First-principles data

Compound; System; Method; Remark; Spin-only total magnetic moment of the supercell, charge state 0 [Bohr magnetons]; Shortest C–C internuclear distance across the vacancy with defect charge q = 0 [Å]; Largest local magnetic moment by Hirshfeld analysis, on C, charge state 0 [Bohr magnetons]
Si vacancy near the nitrided SiO2/4H-SiC interfaces on both polar faces; 5.8 Å into the 4H-SiC from interface 1, the Si face, (0001), of 4H-SiC against nitrided SiO2, at a site bonded to 4 C; HSE; "one site in one model; the defect moves or rebonds away from this site"; 2; 1.53; 0.46